DFT results

With r²SCAN+rVV10//rev-vdW-DF2, we obtain for the reaction CCCCC* → CCC* + C2* on Si-terminated TaSi2(10-12) (remark: not checked against measurements; the surface itself rearranges) a ΔE_rxn (species adsorbed separately) of -0.32 eV.